DFT results

## ZrAl2 (space group No. 141)
r²SCAN results
volumetric mass density: 4.48 g/cc
total density of states (TDOS) at EF: 0.246 per eV per atom
experimental value: ZrAl2 (P63/mmc): density = 4.561 g/cm³ (X-ray density)

## ZrRuIr2 (space group No. 123)
r²SCAN results
volumetric mass density: 15.55 g/cc
E_compound − E_competing phases: 50 meV/atom
E_coh per atom: 7.16 eV per atom
total density of states (TDOS) at EF: 1.02 per eV per atom

## Zr4Nb4Si8Sb4Se3S (space group No. 99)
r²SCAN results
volumetric mass density: 6.50 g/cc
E_coh per atom: 5.28 eV per atom
total density of states (TDOS) at EF: 0.163 per eV per atom

## Ti2TaMoC4 (space group No. 119)
r²SCAN results
volumetric mass density: 8.40 g/cc
E_compound − E_competing phases: 58 meV/atom
E_coh per atom: 7.39 eV per atom
total density of states (TDOS) at EF: 0.29 per eV per atom

## La3SbTe3 (space group P213)
PBEsol results
volumetric mass density: 7.08 g/cc
E_compound − E_competing phases: -36 meV/atom

## Zr8Co7Bi8 (space group F-43m)
BEEF-vdW results
volumetric mass density: 9.62 g/cc
E_compound − E_competing phases: 47 meV/atom
total density of states (TDOS) at EF: 0.39 per eV per atom

## Hf3Pb2C2 (space group R-3m)
r²SCAN results
volumetric mass density: 12.15 g/cc
E_compound − E_competing phases: 69 meV/atom
E_coh per atom: 6.39 eV per atom
total density of states (TDOS) at EF: 0.65 per eV per atom

## Ba4Sc7HfZr4SbS23 (space group No. 1)
r2SCAN+rVV10 results
volumetric mass density: 3.52 g/cc
E_coh per atom: 5.66 eV per atom

## B6O3N4 (space group No. 157)
r²SCAN results
volumetric mass density: 2.25 g/cc
E_compound − E_competing phases: 15 meV/atom
E_coh per atom: 6.80 eV per atom

## HoRh2P2 (space group I4/mmm)
r²SCAN results
volumetric mass density: 9.40 g/cc
E_compound − E_competing phases: 61 meV/atom
total density of states (TDOS) at EF: 0.41 per eV per atom

## AgGa11O12F12 (space group No. 5)
r2SCAN+rVV10 results
volumetric mass density: 5.62 g/cc
E_compound − E_competing phases: 50 meV/atom
E_coh per atom: 4.54 eV per atom

## NiMnF8 (space group No. 13)
r2SCAN+rVV10 results
volumetric mass density: 4.10 g/cc
E_compound − E_competing phases: 8 meV/atom
E_coh per atom: 3.65 eV per atom

## RuSb32O47 (space group No. 1)
r2SCANh results
volumetric mass density: 5.74 g/cc

## NaLi3Ti4B12 (space group R-3m)
r²SCAN results
volumetric mass density: 2.90 g/cc
E_compound − E_competing phases: 30 meV/atom
E_coh per atom: 5.67 eV per atom
total density of states (TDOS) at EF: 0.16 per eV per atom

## HfWC2 (space group R3m)
r²SCAN results
volumetric mass density: 14.06 g/cc
E_compound − E_competing phases: 110 meV/atom
E_coh per atom: 7.91 eV per atom
total density of states (TDOS) at EF: 0.02 per eV per atom

## Y5TaN6 (space group No. 15)
r²SCAN results
volumetric mass density: 7.20 g/cc
E_compound − E_competing phases: 29 meV/atom
E_coh per atom: 6.60 eV per atom
total density of states (TDOS) at EF: 0.20 per eV per atom

## CsRh3O6 (space group No. 12)
r²SCAN results
volumetric mass density: 5.28 g/cc
E_compound − E_competing phases: 28 meV/atom
E_coh per atom: 4.50 eV per atom
total density of states (TDOS) at EF: 0.75 per eV per atom

## chalcopyrite ZnGeP2 (space group No. 122)
r²SCAN results
volumetric mass density: 4.17 g/cc
E_compound − E_competing phases: -40 meV/atom
E_coh per atom: 3.32 eV per atom
experimental value: density = 4.175 g/cm³ (chalcopyrite)

## Zn8Al7GeSiP7S8 (space group Cm)
r2SCANh results
volumetric mass density: 3.31 g/cc

## Ba3Ga6O11(O2) (space group No. 5)
r²SCAN results
volumetric mass density: 5.04 g/cc
E_coh per atom: 5.02 eV per atom

## Ni8Si16H (space group No. 44), NM calculation
r²SCAN results
volumetric mass density: 4.79 g/cc
E_coh per atom: 4.83 eV per atom
total density of states (TDOS) at EF: 0.305 per eV per atom

## Hf21Te8Se6 (space group Imm2)
r2SCAN+rVV10 results
volumetric mass density: 10.82 g/cc
E_compound − E_competing phases: 25 meV/atom
E_coh per atom: 5.91 eV per atom
total density of states (TDOS) at EF: 0.35 per eV per atom

## Y7Ni22 (space group No. 225)
r²SCAN results
volumetric mass density: 7.62 g/cc
E_compound − E_competing phases: 46 meV/atom
E_coh per atom: 4.82 eV per atom
total density of states (TDOS) at EF: 0.54 per eV per atom

## PdSi2 (space group No. 205)
r²SCAN results
volumetric mass density: 5.31 g/cc
E_compound − E_competing phases: 379 meV/atom
E_coh per atom: 4.44 eV per atom
total density of states (TDOS) at EF: 0.44 per eV per atom

## La4Pd2ThTe8 (space group No. 6)
r2SCAN+rVV10 results
volumetric mass density: 7.04 g/cc
E_compound − E_competing phases: 58 meV/atom
E_coh per atom: 5.00 eV per atom

## Hg18GeS20 (space group No. 111)
r2SCAN+rVV10 results
volumetric mass density: 7.25 g/cc
E_compound − E_competing phases: 39 meV/atom
E_coh per atom: 2.24 eV per atom

## Na2Sn(OH)6 (space group No. 148)
r²SCAN results
volumetric mass density: 3.10 g/cc
E_compound − E_competing phases: 8 meV/atom
E_coh per atom: 3.85 eV per atom
experimental value: density = 3.06 g/cm³

## GeSi (space group No. 62)
vdW-DF3-opt2 results
volumetric mass density: 3.87 g/cc
E_compound − E_competing phases: 31 meV/atom

## ScZr6Sn2N6 (space group No. 166)
r²SCAN results
volumetric mass density: 7.09 g/cc
E_compound − E_competing phases: 62 meV/atom
E_coh per atom: 6.52 eV per atom
total density of states (TDOS) at EF: 0.29 per eV per atom

## NiPt2PbSb2 (space group No. 194)
r²SCAN results
volumetric mass density: 12.41 g/cc
E_compound − E_competing phases: 35 meV/atom
E_coh per atom: 4.32 eV per atom
total density of states (TDOS) at EF: 0.50 per eV per atom

## LaCu16Zn8Ge7S31Cl (space group No. 8)
B3LYP results
volumetric mass density: 4.10 g/cc

## Sr2Ga (space group No. 62)
r²SCAN results
volumetric mass density: 3.78 g/cc
E_compound − E_competing phases: 36 meV/atom
E_coh per atom: 2.45 eV per atom
total density of states (TDOS) at EF: 0.50 per eV per atom